Simulation summary

HSEsol gives an atomically thin sheet of monoclinic W₂SeTe₃ [Cm, #8] (thickness of 4 layers) (remark: doubtful) a VBM depth below vacuum of 4.25 eV.
DFT-PBEsol gives the (010) facet of orthorhombic BaYNO [Pca2₁, #29] (8.4-Å-thick slab) a VBM depth below vacuum of 2.22 eV.
DFT-HSE06 gives the (111) surface of Cs2PoI6 [Fm-3m] (6.8 Å film) a VBM depth below vacuum of 6.56 eV.
DFT-HSE06 gives the (100) facet of tetragonal MgAg₂GeSe₄ [I-4, #82] (8.9-Å-thick slab) a VBM depth below vacuum of 6.41 eV.
DFT-r2SCAN gives the (100) facet of tetragonal RaPo₃ [P4/mbm, #127] (12.3-Å-thick slab) a VBM depth below vacuum of 4.82 eV.
optB88-vdW gives an atomically thin sheet of triclinic Te₂O₃F₂ [P-1, #2] (1-layer-thick film) a VBM depth below vacuum of 7.46 eV.
DFT-r2SCAN predicts that the (100) surface of NaAcPb2S4 [I4/mmm] (14.8 Å film) has a VBM depth below vacuum of 4.43 eV.
rVV10 gives an atomically thin sheet of tetragonal SrHI (strontium hydride iodide) [P4/nmm, #129] (thickness of 2 layers) a VBM depth below vacuum of 6.41 eV.
DFT-HSE06 predicts that the (0001) facet of hexagonal YH₃O₃ [P6₃/m, #176] (3.5-Å-thick slab) has a VBM depth below vacuum of 7.07 eV.
r2SCAN+rVV10 gives an atomically thin sheet of trigonal P₂WO₈ [P-3m1, #164] (thickness of 2 layers) a VBM depth below vacuum of 10.12 eV.
MS0 gives an atomically thin sheet of trigonal Pt₂PdSe₆ [P-31m, #162] (thickness of 2 layers) a VBM depth below vacuum of 5.11 eV.
DFT-r2SCAN gives the (010) facet of monoclinic Cs₂HOCl [P2₁/m, #11] (9.3-Å-thick slab) a VBM depth below vacuum of 4.76 eV.